Crystal; Symmetry; Case; Functional; Spin-up minus spin-down electron count in the atom's Voronoi cell [electrons]
diamond cubic Si; Fd-3m; interstitial Zr, charge +1, spin 3/2, about Td symmetry, nucleus: Si with 4 Si at 2.35 to 2.36 Å, 5.96 Å from the atom with the most spin, mean of 12 alike; DD-PBE0 on HSE06 geometries; 0.008
4H-silicon carbide; P6_3mc, #186; Fe substitutional on Si, 4H polytype, charge 0, spin 2, on the hexagonal site of Si, about Cs symmetry, nucleus: Si with 4 C at 1.86 to 1.89 Å, 3.09 Å from the atom with the most spin, the lower in isotropic coupling's size of 2 such; PBEsol on HSE06 geometries; 0.028
monoclinic hafnia; -; F substitutional on O, charge 0, spin 1/2, on the O site with 3 Hf at a mean 2.08 Å, about C1 symmetry, nucleus: Hf with 7 O at 2.05 to 2.24 Å, 3.38 Å from the atom with the most spin; PBEsol on HSE06 geometries; 0.037